Simulation summary

With Meep, on r2SCAN, we obtain for alpha-dicobalt silicide a polarization extinction ratio (PER) of the wire grid at 365 nm of 22.7 dB and a wire grid polarizer transmission (365 nm) of 65 %.
With DFT (r2SCAN), we obtain for C14 Laves phase NbFe₂ (space group P6₃/mmc, No. 194) a mean atomic volume of 13.7 Å3/atom.
With DFT (r2SCAN), we obtain for CaNiGa₂ (space group Cmcm, No. 63) a lowest principal value of ρe-ph at 300 K from r2SCAN with any correction for spin-orbit interaction of 13.03 μΩ·cm.
Calculations on Dy₄AlS₂ (space group Cmcm, No. 63) with DFT (r2SCAN) (remark: 4f moments left out; the magnetic order is undecided) yield a maximum magnetic moment on an individual atom of 0.04 Bohr magnetons, a Js of 0.03 T and a magnitude of the spin polarization at the Fermi level of 7 %.
Calculations on Zr₂TaC₃ (space group C2/m, No. 12) with DFT (r2SCAN) yield a r2SCAN superconducting gap anisotropy on the Fermi surface of 15 %, an intrinsic coherence length ξ0 from r²SCAN of 381 nm, a defect-free London length λL with the r2SCAN functional of 44 nm, a λ⟨ω²⟩ (r2SCAN) of 1111 meV² and a logarithmic average phonon frequency ω_log in r2SCAN of 33.3 meV.
Calculations on sulvanite-type copper tantalum telluride with DFT (r2SCAN) yield a min. mode Gruneisen parameter at Γ (wavenumbers over 50 cm⁻¹) of -0.19, a Gruneisen parameter of the highest-frequency Gamma-point phonon of 0.32, a pressure coefficient of the highest zone-center phonon frequency of 2.09 cm⁻¹ per GPa, a highest zone-centre vibrational wavenumber excluding the longitudinal-optical (LO) shift of 225 1/cm, a pressure coefficient of the highest-frequency Raman-active mode of 2.09 cm⁻¹ per GPa and a bulk modulus under hydrostatic pressure of 34 GPa.
With r2SCAN+rVV10, we obtain for Cu₃NbTe₂S₂ (space group Cmm2, No. 35) a κph,a (300 K, r2SCAN BTE) of 6.53 W/(m K), a lattice contribution to the thermal conductivity along b at 300 K (Boltzmann transport, r2SCAN meta-GGA) of 6.48 W/(m K), a phonon thermal conductivity along the c axis at 300 K from r2SCAN Boltzmann transport calculations of 5.78 W/(m K), a phonon MFP at 50% of cumulative κL at 300 K from the Boltzmann transport equation with r2SCAN of 91.0 nm, a r2SCAN-BTE orientationally averaged lattice thermal conductivity at 300 K in the isotopically pure limit of 6.41 W/(m K) and a proportion of heat-carrying phonon scattering due to four-phonon interactions in an r2SCAN BTE calculation at 300 K of 12.0 %.
With DFT-PBEsol, we obtain for Hf₃BN₂ (space group Cmcm, No. 63) a volumetric mass density of 13.44 g/cm3, an energy above the lowest-energy combination of other phases of 32 meV atom⁻¹ and a D(EF) of 0.28 per eV per atom.
With DFT (r2SCAN), we obtain for Mg₃MoN₄ (space group Pmn2₁, No. 31) a volumetric mass density of 3.66 g/cm3, an energy above the lowest-energy combination of other phases of -79 meV atom⁻¹ and a cohesion energy of 4.74 eV/atom.
Calculations on Na4Cu3FeO8 (space group R-3m) with r2SCAN+U yield a calculated E_gap of 0.79 eV.
With hybrid DFT (HSE06), we obtain for ordered Mg₀.₈Cd₀.₂Se (space group I4̄, No. 82) a calculated E_gap of 3.20 eV.
With DFT (r2SCAN), we obtain for TiWN₂ (space group P4/mmm, No. 123) a r.m.s. velocity on the Fermi surface of 7.35 10⁵ m/s, a plasma energy along the a direction of 8.86 eV, a Drude plasma frequency for E ∥ b of 8.86 eV and a c-axis plasma frequency of 8.30 eV.